{"compound": "InGa2AlO6", "space_group": "Pna21", "method": "r2SCAN", "shear modulus [GPa]": 54, "Young's modulus [GPa]": 140}
{"compound": "Mo2Si", "space_group": "Fddd, orthorhombic", "method": "isotropic Eliashberg theory in r²SCAN", "superconducting temperature by isotropic Eliashberg theory [K]": 0.5}
{"compound": "ScTeS", "space_group": "Cmcm, orthorhombic", "method": "Boltzmann equation in r²SCAN+rVV10", "share of the lattice thermal conductivity that is tunnelling between modes at 300 K by the Boltzmann equation in r2SCAN [%]": 1.18, "mean width of the phonons, as a share of their frequency, in r2SCAN with dispersion forces at 300 K [%]": 1.2}
{"compound": "Li4Ni3Mn(PO4)4", "space_group": "Pm, monoclinic", "method": "r²SCAN+U", "largest atomic moment [μB]": 4.21, "magnetisation [T]": 0.12, "lead of parallel spins over the best other order [meV per magnetic atom]": -11}
{"compound": "Zn2Sn2Sb3P", "space_group": "C2, monoclinic", "method": "HSE06", "calculated band gap [eV]": 0.62}
{"compound": "Ti3Ta2C4 (01-12) surface", "space_group": "P-3m1, trigonal", "method": "r2SCAN", "work function [eV]": 3.92}
{"compound": "Nd2Co5B4", "space_group": "Fmmm, orthorhombic", "method": "r²SCAN+DMFT at 600 K with a fixed double counting, paramagnetic, from the conductivity under 0.5 eV", "plasma energy of the conductivity under 0.5 eV by DMFT [eV]": 3.23}
{"compound": "Cu3TaTe2Se2", "space_group": "Cmm2, orthorhombic", "method": "r2SCAN", "net magnetic moment [μB per atom]": 0.00}
{"compound": "Mg2ZnS3", "space_group": "Cc, monoclinic", "method": "DD-RSH-CAM with spin-orbit coupling", "calculated excess of the least direct gap over the band gap by DD-RSH-CAM [eV]": 0.00}
{"compound": "TaCr2", "space_group": "P63/mmc", "method": "r2SCAN", "density [g/cm³]": 11.53, "energy above competing phases [meV/atom]": 72, "cohesive energy [eV/atom]": 4.91, "states at Fermi level [per eV per atom]": 0.76, "expt.": "density 11.2 g/cm³ (C14)"}
{"compound": "YZr4O9", "space_group": "P1, triclinic", "method": "r²SCAN with the gap of HSE06, with independent particles", "film's extinction coefficient k at 248 nm": 0.03, "film's refractive index n at 248 nm": 2.40}
{"compound": "Sc3SiN", "space_group": "Cmcm, orthorhombic", "method": "r2SCAN", "shear modulus [GPa]": 83, "Young's modulus [GPa]": 201}
{"compound": "MgCdSe2", "space_group": "P-4m2, tetragonal", "method": "Meep, on r²SCAN+rVV10 with the gap of HSE06", "efficiency of a flat lens's zone at 532 nm [%]": 56.7}
{"compound": "Y3BiO7", "space_group": "Cmcm, orthorhombic", "method": "r2SCAN", "formation energy [eV per atom]": -2.99}
{"compound": "Th2Cu2Sn", "space_group": "Cmmm, orthorhombic", "method": "r²SCAN+rVV10", "volume [Å³ per atom]": 22.6}
{"compound": "Cu3SnP7", "space_group": "P2_1/m, monoclinic", "method": "r2SCAN", "volume [Å³ per atom]": 17.7}
{"compound": "Mg4Te3Se", "space_group": "P-4m2, tetragonal", "method": "r²SCAN+rVV10", "lattice thermal conductivity along a at 300 K by the Boltzmann equation in r2SCAN [W/(m K)]": 10.69, "lattice thermal conductivity along b at 300 K by the Boltzmann equation in r2SCAN [W/(m K)]": 10.69, "lattice thermal conductivity along c at 300 K by the Boltzmann equation in r2SCAN [W/(m K)]": 8.67, "free path beyond which half of the heat is carried at 300 K by the Boltzmann equation in r2SCAN [nm]": 93.8, "mean lattice thermal conductivity with one isotope of each element at 300 K by the Boltzmann equation in r2SCAN [W/(m K)]": 10.50, "share of the heat-carrying phonons' scattering that is by four-phonon collisions at 300 K by the Boltzmann equation in r2SCAN [%]": 16.0}
{"compound": "CuHg2BSe4 (103) surface", "space_group": "I-4, tetragonal", "method": "r2SCAN", "surface energy [J/m²]": 0.32}
{"compound": "CaTi2SnO6 (011) surface", "space_group": "Amm2, orthorhombic", "method": "r²SCAN+rVV10", "remark": "may be polar", "surface energy [J/m²]": 1.17}
{"compound": "Zn2HfO4", "space_group": "C2/m, monoclinic", "system": "temperature: 300, mass of: O, mass: 9.3", "method": "Boltzmann equation in r²SCAN, with O's mass set to 9.3", "mean lattice thermal conductivity at 300 K by the Boltzmann equation in r2SCAN, with one element's mass changed [W/(m K)]": 15.41, "lattice thermal conductivity in its best direction at 300 K by the Boltzmann equation in r2SCAN, with one element's mass changed [W/(m K)]": 20.91, "lattice thermal conductivity in its worst direction at 300 K by the Boltzmann equation in r2SCAN, with one element's mass changed [W/(m K)]": 10.31, "ratio of the best direction's lattice thermal conductivity to the worst's at 300 K by the Boltzmann equation in r2SCAN, with one element's mass changed": 2.03, "mean lattice thermal conductivity with one isotope of each element at 300 K by the Boltzmann equation in r2SCAN, with one element's mass changed [W/(m K)]": 15.72, "mean width of the phonons, as a share of their frequency, at 300 K by the Boltzmann equation in r2SCAN, with one element's mass changed [%]": 1.86}
{"compound": "CuGaSiSe4", "space_group": "I-4, tetragonal", "method": "HSE06", "volume [Å³ per atom]": 23.0}
{"compound": "iridium ditelluride (IrTe2)", "space_group": "P-3m1, trigonal", "method": "r²SCAN, for the best-conducting or the mean polarisation", "remark": "above a zero of ε1 at 1.90 eV that is too damped to count", "energy of the lowest plasmon for the best-conducting or the mean polarisation [eV]": 8.61}
{"compound": "Y2Bi", "space_group": "I4/mmm, tetragonal", "method": "r²SCAN+rVV10", "volume [Å³ per atom]": 29.3}
{"compound": "Cu3In2GaSe6", "space_group": "C2, monoclinic", "method": "Boltzmann equation in r²SCAN", "ratio of the best direction's lattice thermal conductivity to the worst's at 300 K by the Boltzmann equation in r2SCAN": 1.07, "lattice thermal conductivity in its worst direction at 300 K by the Boltzmann equation in r2SCAN [W/(m K)]": 5.38, "mean width of the phonons, as a share of their frequency, at 300 K by the Boltzmann equation in r2SCAN [%]": 2.80, "mean lattice thermal conductivity at 300 K by the Boltzmann equation in r2SCAN [W/(m K)]": 5.59}
{"compound": "Cu2ZnSnS4", "space_group": "Pmn21", "system": "temperature: 600, bands: hse06, carriers: holes, doping: 19", "method": "r²SCAN's bands fitted to HSE06's (with spin-orbit coupling)", "band gap of the bands used, in HSE06 with spin-orbit coupling [eV]": 1.22}
{"compound": "InAsS3", "space_group": "Cmc2_1, orthorhombic", "method": "HSE06+D3", "remark": "with a line 67% as strong at 89 cm⁻¹", "frequency of the strongest Raman line in HSE06 [cm⁻¹]": 164}
{"compound": "Li2MgZrO4", "space_group": "I-4m2, tetragonal", "method": "G₀W₀@r²SCAN, with spin-orbit coupling where it matters, at 300 K", "density-of-states mass of the holes by G0W0 [mₑ]": 3.39}
{"compound": "Zn4TeSe2S", "space_group": "I-42m, tetragonal", "method": "r2SCAN", "net magnetic moment [μB per atom]": 0.00}
{"compound": "nickel orthotellurate (Ni3TeO6)", "space_group": "R3, rhombohedral", "method": "r²SCAN+U", "shear modulus [GPa]": 86, "Young's modulus [GPa]": 224}
{"compound": "perovskite strontium cerate", "method": "PBEsol", "net magnetic moment [μB per atom]": 0.00}
{"compound": "defect chalcopyrite zinc gallium telluride", "system": "temperature: 300, grain: 20", "method": "Boltzmann equation in PET-MAD, on a structure that the potential relaxed and DFT didn't", "mean lattice thermal conductivity at 300 K by the Boltzmann equation in a learned potential [W/(m K)]": 6.13, "lattice thermal conductivity in its best direction at 300 K by the Boltzmann equation in a learned potential [W/(m K)]": 6.80, "lattice thermal conductivity in its worst direction at 300 K by the Boltzmann equation in a learned potential [W/(m K)]": 5.79, "ratio of the best direction's lattice thermal conductivity to the worst's at 300 K by the Boltzmann equation in a learned potential": 1.17, "mean lattice thermal conductivity with one isotope of each element at 300 K by the Boltzmann equation in a learned potential [W/(m K)]": 6.30, "mean width of the phonons, as a share of their frequency, at 300 K by the Boltzmann equation in a learned potential [%]": 0.80}
{"compound": "Ni3Be2Si", "space_group": "P-3m1, trigonal", "system": "gap: HSE06, wavelength: 365, period: 100, width: 30, height: 150", "method": "PBEsol, with independent particles", "film's refractive index n at 365 nm": 2.13, "film's extinction coefficient k at 365 nm": 1.62}